DFT results

time-dependent r2SCAN gives Mn1 Se4 Ti1 [P2/m] an energy of the dominant peak in the electron energy-loss spectrum from time-dependent DFT of 19.9 eV.

time-dependent r2SCAN predicts that Mg3WN4 [Pmn21] has an energy of the dominant peak in the electron energy-loss spectrum from time-dependent DFT of 19.3 eV.

time-dependent r2SCAN predicts that zinc-blende Ge0.5Si0.5 has an energy of the dominant peak in the electron energy-loss spectrum from time-dependent DFT of 16.6 eV.

time-dependent r2SCAN gives Mg1 O1 an energy of the dominant peak in the electron energy-loss spectrum from time-dependent DFT of 23.8 eV.

time-dependent r2SCAN predicts that Gd5 Te7 [C2/m] has an energy of the dominant peak in the electron energy-loss spectrum from time-dependent DFT of 15.8 eV.

time-dependent r2SCAN predicts that B3 Fe1 Rh6 [Cm] has an energy of the dominant peak in the electron energy-loss spectrum from time-dependent DFT of 29.6 eV.

time-dependent r2SCAN gives C1 Hf4 N3 [R-3m] an energy of the dominant peak in the electron energy-loss spectrum from time-dependent DFT of 23.1 eV.

time-dependent r2SCAN predicts that Ba3 Ca1 Ir2 O9 [P-3m1] has an energy of the dominant peak in the electron energy-loss spectrum from time-dependent DFT of 27.5 eV.

time-dependent r2SCAN predicts that Nb1 O4 Ru1 [I4_1md] has an energy of the dominant peak in the electron energy-loss spectrum from time-dependent DFT of 27.5 eV.

time-dependent r2SCAN predicts that thortveitite-type Sc2Si2O7 has an energy of the dominant peak in the electron energy-loss spectrum from time-dependent DFT of 24.5 eV.

time-dependent LDA gives Ag2 Fe1 Ge1 Se4 [Pmn2_1] an energy of the dominant peak in the electron energy-loss spectrum from time-dependent DFT of 17.1 eV.

time-dependent r2SCAN predicts that Cu4 Pr3 Si4 [Immm] has an energy of the dominant peak in the electron energy-loss spectrum from time-dependent DFT of 15.6 eV.

time-dependent r2SCAN gives LaAgAl6 [P4/mmm] an energy of the dominant peak in the electron energy-loss spectrum from time-dependent DFT of 14.1 eV.

time-dependent LDA predicts that La2 Li1 O6 Ru1 [P2_1/c] has an energy of the dominant peak in the electron energy-loss spectrum from time-dependent DFT of 30.6 eV.

time-dependent r2SCAN gives S4 Si1 Sr2 [P2_1/m] an energy of the dominant peak in the electron energy-loss spectrum from time-dependent DFT of 17.0 eV.

time-dependent LDA predicts that CoOsS4 [P21/c] has an energy of the dominant peak in the electron energy-loss spectrum from time-dependent DFT of 24.6 eV.